Pd2WTiSi2 (space group P21/m, No. 11) was studied in PET-OMat-S (machine-learned potential) (remark: without LO-TO splitting), where its top optical phonon equals 389 cm-1.
AuIrMo (space group P21/m, No. 11) was studied in MACE-MPA-0 (machine-learned potential) (remark: without LO-TO splitting), where its top optical phonon equals 172 cm-1.
Cd5SeTe4 (space group I-4m2) was studied in Stillinger-Weber (force field) (remark: without LO-TO splitting), where its top optical phonon equals 237 cm-1.
Within BEEF-vdW, Bi2ZnCdLa2O2 (space group P-4m2, No. 115) (remark: without LO-TO splitting) is found to have a top optical phonon of 332 cm-1.
InAu2Ag (space group Cmc21, No. 36) was studied in hybrid DFT (HSE06) (remark: without LO-TO splitting), where its top optical phonon equals 152 cm-1.
Within MACE-MPA-0 (machine-learned potential), BiSr5PO2 (space group Cm, No. 8) (remark: without LO-TO splitting) is found to have a top optical phonon of 320 cm-1.
Within SevenNet-l3i5 (machine-learned potential), In8CoLa2 (space group P4/mmm, No. 123) (remark: without LO-TO splitting) is found to have a top optical phonon of 155 cm-1.
BeCd3SeTe3 (space group P3m1, No. 156) was studied in PET-OMat-S (machine-learned potential) (remark: without LO-TO splitting), where its top optical phonon equals 442 cm-1.